Simulation summary

Calculations on Cu2InGa (P4/mmm) (using the Ir2InGa cell parameters) with optPBE-vdW yield an electronic DOS in a window of about ±0.2 eV centered on the Fermi energy of 0.361 states/eV per atom and a Fermi-surface average of v_F of 10.18 10⁵ m/s. Calculations on BaSrPtGa (R3m) (2 GPa) with MS1 yield an electronic DOS in a window of about ±0.2 eV centered on the Fermi energy of 0.938 states/eV per atom and a Fermi-surface average of v_F of 3.112 10⁵ m/s. Calculations on Zn3Al (Imm2) with hybrid DFT (HSE06) yield an electronic DOS in a window of about ±0.2 eV centered on the Fermi energy of 0.277 states/eV per atom and a Fermi-surface average of v_F of 12.49 10⁵ m/s. With r2SCAN+SOC, we obtain for V2MoIr (Fm-3m) an electronic DOS in a window of about ±0.2 eV centered on the Fermi energy of 1.013 states/eV per atom. With hybrid DFT (HSE06), we obtain for Pb2SiGe3 (Cm) (at 2 GPa) an electronic DOS in a window of about ±0.2 eV centered on the Fermi energy of 0.026 states/eV per atom. Calculations on CaAu5 (F-43m) with hybrid DFT (HSE06) yield an electronic DOS in a window of about ±0.2 eV centered on the Fermi energy of 0.274 states/eV per atom. Calculations on Hf4N3 (I4/mmm) with DFT (r2SCAN) yield an electronic DOS in a window of about ±0.2 eV centered on the Fermi energy of 0.423 states/eV per atom. With DFT (r2SCAN), we obtain for ZrHfN2 (Pmma) an electronic DOS in a window of about ±0.2 eV centered on the Fermi energy of 0.263 states/eV per atom. With optB88-vdW+SOC, we obtain for VTi2Se6 (R-3) an electronic DOS in a window of about ±0.2 eV centered on the Fermi energy of 0.538 states/eV per atom, a largest local spin magnetic moment μ_spin of 1.103 μB and a maximum absolute m_orb over all atomic sites of 0.015 μB. Calculations on Ge2Sn4SiC (Amm2) (-1.6% uniaxial strain along [100]) with DFT-LDA yield an electronic DOS in a window of about ±0.2 eV centered on the Fermi energy of 0.145 states/eV per atom, a strain energy of 1.743 meV atom⁻¹ and a σ (uniaxial, tension positive) of -1.353 GPa. Calculations on Ti2Ir (I4/mcm) (using the Zr2Ir cell parameters) with hybrid DFT (HSE06) yield an electronic DOS in a window of about ±0.2 eV centered on the Fermi energy of 0.862 states/eV per atom. Calculations on LaRh2Pt3 (Cmmm) with DFT (PBEsol) yield an electronic DOS in a window of about ±0.2 eV centered on the Fermi energy of 0.712 states/eV per atom, a Voigt–Reuss–Hill shear modulus of 89.04 GPa, a Hill-averaged Young's modulus of 232.8 GPa, a direction-averaged Drude plasma frequency of 4.798 eV, a directionally averaged resistivity–mean free path product of 10.73 10⁻¹⁶ Ω m² and a ν (Hill average) of 0.307. Calculations on FePdCu2 (P4mm) (+1% strain applied along the [100] axis) with DFT (r2SCAN) yield an electronic DOS in a window of about ±0.2 eV centered on the Fermi energy of 0.504 states/eV per atom, a Fermi-surface average of v_F of 4.935 10⁵ m/s, a spin polarization P close to the Fermi level of -43.44 %, a largest local spin magnetic moment μ_spin of 3.195 μB, a strain energy of 0.487 meV atom⁻¹ and a σ (uniaxial, tension positive) of 1.315 GPa. Calculations on Cd2Zn3 (P-3m1) with hybrid DFT (HSE06) yield an electronic DOS in a window of about ±0.2 eV centered on the Fermi energy of 0.197 states/eV per atom. With BLYP, we obtain for NbVW (P4/nmm) an electronic DOS in a window of about ±0.2 eV centered on the Fermi energy of 1.060 states/eV per atom. Calculations on BaIrGe (P4/nmm) (-3% biaxial strain parallel to (001)) with DFT-LDA yield an electronic DOS in a window of about ±0.2 eV centered on the Fermi energy of 0.761 states/eV per atom.